Computed values

Crystal; Method; Occupied Cl 3p band center relative to the valence band maximum [eV]
cubic RbPbCl3; r²SCAN+rVV10; -3.14